Simulation summary

Compound  Symmetry  Functional  Result
InF3  Im-3  r2SCAN  nearest-neighbour In–F distance 2.07 angstrom
Ag4BiF7  C2/m  r2SCAN+rVV10  nearest-neighbour Bi–F distance 2.19 angstrom; nearest-neighbour Ag–F distance 2.27 angstrom
NiAlP (nickel aluminum phosphide)  No. 216  HSE06  computed band-gap energy 0.00 eV
ErSeF  No. 62  r2SCAN  nearest-neighbour Er–F distance 2.23 angstrom; nearest-neighbour Er–Se distance 2.80 angstrom